Ba₂Cu₅LaS₆ [C2/m, monoclinic] | PBEsol | lattice constant a: 13.55 Å | unit-cell parameter b: 4.036 Å | c: 10.18 Å
Al₂C₅Hf₂Zr₂ [Cm, monoclinic], Si atom occupying an Al lattice site (4-fold site), on 1 of 6 sublattice sites | TPSS | density of states within about 0.4 eV of the Fermi energy: 0.265 states/eV per atom
InLiO₆Si₂ [C2/c, monoclinic], (001) slab, film 7.6 angstroms in thickness | PBEsol | VBM depth below vacuum: 6.10 eV
HfNTi₂ [Cmmm, orthorhombic], Cr atom occupying a Ti lattice site, on 1 of 18 sublattice sites | SevenNet-0 (machine-learned potential) | substitutional energy: 1.06 eV
Al₃Ca₃Sn₂Zn [P31m, trigonal], neutral Al vacancy, pure-element reservoirs, 27-atom supercell | AM05 (remark: doubtful: it includes the strain energy of another functional's geometry) | defect formation enthalpy ΔH_f: 1.04 eV
Na2SrSnI6 [R3], neutral Sr vacancy, 40-atom cell, from the pure elements | PET-OMat-S+D3(BJ) (machine-learned potential) | defect formation enthalpy ΔH_f: 5.84 eV
AgPd₂Zn [P4/mmm, tetragonal], Ga atom occupying a Zn lattice site, 12.5% Ga-doped | OFR2 | density of states within about 0.4 eV of the Fermi energy: 0.256 states/eV per atom
Bi2Si3O9 [P63/m], Mn substituting for Si, 1 in 6 | WC | total spin magnetic moment of the cell: 3 μB | max. atomic spin moment m_s: 2.572 μB
FNiO₂ [C222₁, orthorhombic], neutral F vacancy, pure-element reservoirs, 32-atom supercell | HSE06 (remark: doubtful: it includes the strain energy of another functional's geometry) | defect formation enthalpy ΔH_f: -6.48 eV
Hf2NiCu3Al2 [P3m1], (11-20) surface, 4.1 Å film | r2SCAN+rVV10 | calculated bandgap energy: 0.00 eV
SnSiGe2 [Imm2], (010) surface, 13.6 Å film, hydrogen-capped | TASK | CBM depth below vacuum: 3.71 eV
BaMg₂P₂ [I4/mmm, tetragonal], neutral Mg vacancy, pure-element reservoirs, 45-atom supercell | PET-OMAD-S (machine-learned potential) | defect formation enthalpy ΔH_f: 2.53 eV
Co₃HgZn₂Zr₃ [Amm2, orthorhombic] | r²SCAN (remark: doubtful) | cell volume per atom: 16.0 Å^3/atom
Cl₆CsNaRbY [F4̄3m, cubic] | SevenNet-0 (machine-learned potential) | enthalpy of formation: -2.21 eV per atom
B₅Ir₃Mo₂ [Imm2, orthorhombic], neutral Ir vacancy (4-fold site), simulation box of 50 atoms | r²SCAN | mean radial displacement of the defect's first coordination shell (positive outward): -0.063 Å | maximum host-atom displacement Δr_max: 0.126 Å
Cu₃NiPt [Imm2, orthorhombic], (010) slab, film 3.5 angstroms in thickness | r2SCAN+rVV10 | surface energy per unit area: 2.18 J/m^2
Cu₂GaMnSe₄ [I4̄2m, tetragonal], neutral Ga-on-Cu antisite defect, simulation box of 32 atoms | r²SCAN | density of states within about 0.4 eV of the Fermi energy: 0.299 states/eV per atom | spin polarisation near the Fermi level: 55.78 % | total spin magnetic moment of the cell: 18 μB | max. atomic spin moment m_s: 4.309 μB
zinc-blende BePo [F-43m], (110) surface, 6.2 Å film | HISS+SOC | calculated bandgap energy: 1.29 eV
PtSe₂Te₂Zr [P3m1, trigonal], Cl atom occupying a Se lattice site (next to 3 Zr), on 1 of 8 sublattice sites | LDA | density of states within about 0.4 eV of the Fermi energy: 0.317 states/eV per atom
Ge₆HfV₆ [P6/mmm, hexagonal] | r²SCAN | cell volume per atom: 14.8 Å^3/atom
Mg₁₁PtSr [P1̄, triclinic], neutral Pt-on-Mg antisite defect (next to 8 Mg and 2 Pt), pure-element reservoirs, 26-atom supercell | LAK (remark: doubtful: it includes the strain energy of another functional's geometry) | defect formation enthalpy ΔH_f: -1.69 eV
La₃Pd₄Zn₄ [C2/m, monoclinic], Ga atom occupying a Zn lattice site, on 1 of 12 sublattice sites | r²SCAN | substitutional energy: -0.43 eV
AsGa₂InSb₂ [P3m1, trigonal], Si atom occupying a Ga lattice site (site 2 of 4), on 1 of 12 sublattice sites | PET-OMAD-S (machine-learned potential) | substitutional energy: 0.78 eV
Ti5Co3Al2 [P4/mmm], (101) surface, 11.3 Å film | BEEF-vdW | magnetic moment: 0.23 Bohr magnetons per atom